Computed values

When an individual S atom on the (0001) surface of Mg is calculated with r2SCAN+rVV10, the minimum adatom–Mg distance in the ground-state adsorption geometry is 2.40 Å, the had at the global-minimum site (zero at the clean surface's outermost atom) is 1.50 Å, the size of the adatom's Hirshfeld spin moment at its lowest-energy binding site is 0.00 Bohr magnetons and the E(hcp) − E(fcc) is -0.150 eV.